Simulation summary

La2LuAlO6 (R-3), -0.75% biaxial strain in the (0001) plane / PET-OMat-S (machine-learned potential) / cell volume per atom 12.8 Å^3/atom
NiWO4 (nickel(II) tungstate) (#13), ε_[100] = -1.2%, uniaxial / DFT (PBE) / electron effective mass m* 0.91 m₀
Si4 Ti1 Zr1 (#22), under biaxial strain of +2.4% in the (001) plane / PET-OMAD-S (machine-learned potential) / cell volume per atom 15.7 Å^3/atom
Li1 Na1 Si2 (#44) / DFT (PBE) / cell volume per atom 26.5 Å^3/atom
Au4InSb (F-43m) / DFT (PBEsol) / cell volume per atom 20.2 Å^3/atom
KAg3O2 (P-3m1) / LAK (remark: doubtful: it includes the strain energy of another functional's geometry) / E_f -0.51 eV atom⁻¹
Cd3 In1 (#221), keeping the NbCd3 lattice / DFT (PBEsol) / bulk modulus B0 122 GPa
zincblende SiGe (#216) / DFT (PBE) / modulus of rigidity (Hill average) 55.28 GPa / Hill-averaged Young's modulus 133.0 GPa / elastic stiffness c11 130.2 GPa / elastic stiffness c12 46.73 GPa / elastic stiffness c44 66.69 GPa
Na1 S4 Sc1 Y2 (#12), ε_[010] = +3%, uniaxial / DFT (PBE) / longest Na–X distance (X = first-shell neighbor) 2.814 angstrom / mean transverse strain ε_trans -0.795 %
GeC (germanium carbide) (#194), pressurized to 0.5 GPa / r2SCAN+D3(BJ) / cell volume per atom 15.9 Å^3/atom
HfSiO4 (I41/amd), +1.2% uniaxial strain along [100] / DFT (PBE) / direction-averaged hole mass mh (harmonic mean) 2.347 m₀ / strain energy 1.664 meV atom⁻¹ / longitudinal stress in uniaxial tension (+) or compression (−) 3.981 GPa
C1 N1 Ti2 (#123) / DFT (PBE) (remark: without LO-TO splitting) / highest-frequency Γ mode without LO–TO splitting 594 1/cm
NaV3O8 (P21/m) / PBE+U / E_f -2.35 eV atom⁻¹
Al1 Se4 V1 (#82), under biaxial strain of +1.2% in the (001) plane / DFT (PBEsol) / unit-cell parameter a 5.519 angstrom / lattice parameter c 10.04 angstrom / mass density 4.277 g/cc / average nearest-neighbour interatomic distance 2.303 angstrom / minimum distance from Se to its nearest neighbors 2.282 angstrom / longest Se–X distance (X = first-shell neighbor) 2.412 angstrom
Co1 Mo2 Ru1 Ta4 (#166), under biaxial strain of +2% in the (0001) plane / DFT (PBEsol) / strain perpendicular to the (0001) plane -1.706 %
LiMnF3 (R-3), -1% biaxial strain in the (11-20) plane / DFT (PBEsol) / cell volume per atom 10.9 Å^3/atom
4H-silicon carbide (#186), under biaxial strain of +0.5% in the (0001) plane / GFN1-xTB (tight binding) / calculated smallest direct gap 3.126 eV [experimental value: unstrained SiC (3C, F-43m): smallest direct gap 6.0 eV (298 K)]
Ge2 Ni3 Zn3 (#6), +1.5% biaxial strain in (001), no Poisson relaxation / DFT-LDA / DOS within ~0.2 eV of EF 0.405 states/eV per atom
ReO3-type tungstic oxide / DFT (PBEsol) (remark: without LO-TO splitting) / highest-frequency Γ mode without LO–TO splitting 564 1/cm
hcp metallic lithium / WC / DOS within ~0.2 eV of EF 0.487 states/eV per atom / average Fermi velocity 7.986 10⁵ m/s
HfZr3S8 (I-42m), at 1.5 GPa / r2SCAN meta-GGA / electron effective mass m* 0.31 m₀
Mn3 Ni2 Pt1 Sb3 (#156) / DFT (PBEsol) / unit-cell parameter a 4.182 angstrom / lattice parameter c 10.33 angstrom / mass density 8.944 g/cc / average nearest-neighbour interatomic distance 2.523 angstrom / minimum distance from Mn to its nearest neighbors 2.496 angstrom / longest Mn–X distance (X = first-shell neighbor) 2.930 angstrom
wurtzite indium(III) antimonide / PET-OMAD-S+D3(BJ) (machine-learned potential) / lowest optical-branch frequency at the BZ center (negative for an imaginary mode) 26.74 1/cm
Sb4Al2N3As3 (P3m1) / DFT (PBEsol) / DOS within ~0.4 eV of EF 0.380 states/eV per atom